DFT results

r²SCAN predicts that CsRbLi2Si4 (space group Imma, No. 74) has a formation enthalpy of -0.15 eV/atom.

r2SCAN+rVV10 gives Li2SnTe2 (space group P-3m1, No. 164) a formation enthalpy of -0.77 eV/atom.

r²SCAN gives Sr2AlNbN4 (space group P4mm, No. 99) a formation enthalpy of -1.25 eV/atom.

PBE gives Be2BC (space group P-3m1) (no spin) a formation enthalpy of 0.07 eV/atom.

r²SCAN predicts that AlRuO4 (space group P-421m, No. 113) has a formation enthalpy of -1.99 eV/atom.

r²SCAN predicts that RbInS2 (space group I4/mcm, No. 140) has a formation enthalpy of -1.14 eV/atom.

r²SCAN predicts that Li5O(BO3) (space group P1) has a formation enthalpy of -2.20 eV/atom.

PBE gives CaFeAlTe4 (space group P3m1, No. 156) a formation enthalpy of -0.50 eV/atom.

r2SCAN+U predicts that Mg3Fe3O8 (space group R-3m, No. 166) has a formation enthalpy of -2.18 eV/atom.

HSE06+D3 gives Hg2P2Se6 (space group C2/c, No. 15) a formation enthalpy of -0.20 eV/atom.

PBE gives Tl2SbBr5 (space group P21) a formation enthalpy of -0.75 eV/atom.

r²SCAN gives Sc3Be2Si4 (space group P-62m, No. 189) a formation enthalpy of -0.62 eV/atom.

PBE gives HfGa4 (space group Cmcm, No. 63) a formation enthalpy of -0.23 eV/atom.

r²SCAN gives Mo5FeB2 (space group I4/mcm, No. 140) a formation enthalpy of -0.19 eV/atom.

r2SCAN+rVV10 gives TaOF3 (space group I4/m) a formation enthalpy of -3.32 eV/atom.

r²SCAN gives PtCuAl (space group Pnma, No. 62) a formation enthalpy of -0.70 eV/atom.

r²SCAN predicts that Zr6CuSn (space group Fm-3m) has a formation enthalpy of -0.21 eV/atom.

r2SCAN+rVV10 predicts that LiBO2 (lithium metaborate) (space group Aem2, No. 39) has a formation enthalpy of -2.52 eV/atom. In the lab, LiBO2 (P21/c) shows a formation enthalpy of -246.7 kcal/mol (298 K).

r²SCAN gives Ca(BH4)2 (calcium tetrahydroborate) (space group Cm, No. 8) a formation enthalpy of -0.38 eV/atom.

r²SCAN gives Rb2Au3 (space group R-3m, No. 166) a formation enthalpy of -0.28 eV/atom.

r²SCAN predicts that Cu2MgAl2Te5 (space group Cm, No. 8) has a formation enthalpy of -0.49 eV/atom.

r²SCAN predicts that Na2O2 (disodium peroxide) (space group Pnma, No. 62) has a formation enthalpy of -1.20 eV/atom. Experimentally, Na2O2 (P-62m) has a formation enthalpy of -510.9 kJ/mol (298 K).

r²SCAN gives Na2TlIn (space group F-43m, No. 216) a formation enthalpy of -0.20 eV/atom.

r²SCAN predicts that LiCuSi (space group Immm, No. 71) has a formation enthalpy of -0.12 eV/atom.